Computed values

At the r2SCAN+U level, Sc2Cr2O7 (C2/m) shows a magnetic moment per atom of 0.00 μB/atom.